Calculated properties

Formula; Symmetry; Theory; Remark; Energy relative to the P-62m structure [meV/atom]
NaS; F-43m, no. 216; r²SCAN; doubtful: it includes the strain energy of another functional's geometry; 853.4